Computed values

With ωB97M-V//ωB97X-D3(BJ), we obtain for the gas-phase dissociation SeCl(NEtMe)⁻ (in loosely held pieces) → SeCl + NEtMe⁻ (remark: not checked against measurements) an E_diss at 0 K of 3.39 eV.
With ωB97M-V//ωB97X-D3(BJ), we obtain for the gas-phase dissociation SiF4⁻ → SiF3 + F⁻ (remark: not checked against measurements; the ion is at best metastable) an E_diss at 0 K of 3.32 eV.
With ωB97M-V//ωB97X-D3(BJ), we obtain for the gas-phase dissociation Ti(SMe)4⁺ (rearranged) → Ti(SMe)3⁺ + SMe (remark: not checked against measurements) an E_diss at 0 K of 1.81 eV.
With ωB97M-V//ωB97X-D3(BJ), we obtain for the gas-phase dissociation MeNH2⁺ → NHMe⁺ (rearranged) + H (parent molecule: methylamine) (remark: not checked against measurements) an E_diss at 0 K of 1.21 eV.
Calculations on PdOBr⁻(g) → PdO(g) + Br⁻(g) with ωB97M-V//ωB97X-D3(BJ) (remark: not checked against measurements) yield an E_diss at 0 K of 2.39 eV.
Calculations on the gas-phase dissociation GeCl2(NHMe2)⁺ → GeCl(NHMe2) + Cl⁺ with ωB97M-V//ωB97X-D3(BJ) (remark: not checked against measurements) yield an E_diss at 0 K of 8.83 eV.
Calculations on the gas-phase dissociation WOCl4(OMe2)⁺ → WCl4(OMe2) + O⁺ with ωB97M-V//ωB97X-D3(BJ) (remark: not checked against measurements) yield an E_diss at 0 K of 9.67 eV.
Calculations on the gas-phase dissociation ZrCp(OH)3⁻ → ZrCp(OH)2 + OH⁻ with ωB97M-V//ωB97X-D3(BJ) (remark: not checked against measurements; the ion is at best metastable) yield an E_diss at 0 K of 2.86 eV.
With ωB97M-V//ωB97X-D3(BJ), we obtain for TaO(OH)3⁻(g) → Ta(OH)3(g) + O⁻(g) (remark: not checked against measurements; the ion is at best metastable) an E_diss at 0 K of 6.20 eV.
Calculations on anion fragmentation (SnCl3(NH2)⁻ → SnCl3 + NH2⁻, gas phase) with ωB97M-V//ωB97X-D3(BJ) (remark: not checked against measurements) yield an E_diss at 0 K of 4.38 eV.
With ωB97M-V//ωB97X-D3(BJ), we obtain for the gas-phase dissociation Ir(PMe3)⁺ → Ir⁺ + PMe3 (remark: not checked against measurements; a ground state's spin is unsure) an E_diss at 0 K of 4.87 eV.
Calculations on Hf(NH2)3⁻ formation by gas-phase elimination of atomic Cl from HfCl(NH2)3⁻ with ωB97M-V//ωB97X-D3(BJ) (remark: not checked against measurements; the ion is at best metastable; a dipole-bound anion wouldn't show in this basis) yield an E_diss at 0 K of 4.98 eV.